Compound & Case & Theory & Remark & Equilibrium defect charge state across the full band gap of ZnO [e] \\
\hline
interstitial H near the interface of amorphous Al2O3 on ZnO(11-20) & on the a-Al2O3 side, 1.8 Å from interface 1, bonds: 1 O at charge +1, 1 Al at charge -1 & HISS & one site in one model; shallow levels aren't counted & 1 \\